DFT results

Ca2 Pd3(001) surface [Immm, #71]
functional: r²SCAN+rVV10
surface energy: 1.08 J/m²

CoBe8 [I4/mmm]
functional: r2SCAN
density: 2.99 g/cm³
energy above competing phases: 25 meV/atom
cohesive energy: 3.98 eV/atom
states at Fermi level: 0.15 per eV per atom

thortveitite-type Sc2Ge2O7
functional: r2SCAN
electrons' distance to the next band at their edge: 0.53 eV
holes' least distance to the next band, among the states near their edge: 0.05 eV
hole mass in the lightest direction: 4.13 mₑ
hole mass in the heaviest direction: 9.96 mₑ
distance from the holes' edge to the other spin's: 0.00 eV
holes' distance to the next band at their edge: 0.28 eV

Ca1 Cr1 F5 [C2/c, #15]
functional: r²SCAN+U
bulk modulus: 81 GPa

MgCd2O3 [Cmc21]
functional: HSEsol
energy of formation: -1.62 eV per atom

Gd7 Ir2 Se2 [Imm2, #44]
functional: time-dependent r²SCAN
main peak of electron energy loss by TDDFT: 15.0 eV

Mg4TeSe2S [Pmn21]
functional: r2SCAN
shear modulus: 17 GPa
Young's modulus: 45 GPa

Cd4 S1 Se1 Te2 [I-42m, #121]
functional: r²SCAN+rVV10
density: 5.56 g/cm³
energy above competing phases: 26 meV/atom
cohesive energy: 2.62 eV/atom

B1 Co1 Ni2 [Pnma, #62]
functional: r²SCAN+DMFT at 600 K with a fixed double counting, paramagnetic, with an assumed rate for phonons
resistivity at 600 K by DMFT: 77 μΩ cm

zircon-type TmCrO4
functional: r²SCAN+U
shear modulus: 56 GPa
Young's modulus: 150 GPa

In3 Na2 Zn1 [R-3m, #166]
functional: r2SCAN
bulk modulus: 35 GPa

Mg3 Th1 [P63/mmc, #194]
functional: r²SCAN, intrinsic part, bands filled at 300 K
spin Hall conductivity in r2SCAN with the spin along its own flow: 81 ħ/e S/cm
spin Hall conductivity in r2SCAN: -275 ħ/e S/cm

AlSe [P63/mmc]
functional: HSE06+D3
theoretical band gap: 1.62 eV

Cl6 Cs2 Ho1 Na1 [Fm-3m, #225]
functional: derived from HSE06, and from the Bethe-Salpeter equation (on r²SCAN's bands, from G0W0's gap), with any spin-orbit correction
photon energy of the first bright exciton, with its try's spin-orbit shift: 7.18 eV

CrMnSi2 [P21]
functional: r²SCAN, quasi-harmonic to first order
mean linear thermal expansion at 300 K by r2SCAN: 8.7 10⁻⁶/K
mean linear thermal expansion from 300 to 1000 K by r2SCAN: 9.77 10⁻⁶/K
mean Grüneisen parameter at 300 K by r2SCAN: 1.62
thermal pressure coefficient at 300 K by r2SCAN: 4.82 MPa/K

Hg2 Sr5(11-1) surface [C2/c, #15]
functional: PBEsol
work function: 2.64 eV